DFT results

When Ge on Ta's site in amorphous Ta4N (mean over sites) is calculated with DFT (r2SCAN) (remark: not checked against measurements; a learned potential made the glass; other atoms move most in some hops; some hops don't start from their lowest state; sites were chosen for an easy hop of the host's atom), the migration barrier into a neighboring Ta vacancy is 0.69 eV.